First-principles data

| Crystal | System | Functional | Remark | Copper 2p3/2 electron binding energy below the Fermi level after calibration against a single experimental peak [eV] | E$_B$(Cu 2p3/2) − E$_B$(substrate Cu 2p3/2) [eV] | Cu 2p3/2 BE shift from the substrate line (initial-state part only) [eV] | Final-state (screening) contribution to the Cu 2p3/2 binding energy shift from the substrate line [eV] |
|---|---|---|---|---|---|---|---|
| bare Cu(111) | surface Cu atom (bonded to 9 Cu, and to I of the adsorbate; level with the adsorbate-free surface's top heavy atom; one of 4 alike) beside intact adsorbed SiH2I2, coverage 1.14 per nm² | r²SCAN ΔSCF on r²SCAN+rVV10 geometries | its lab check passed, but had no case like this; partly dissociated, with a bond stretched by over 18%; at best metastable, as a reacted form is lower | 932.72 | -0.08 | -0.21 | 0.13 |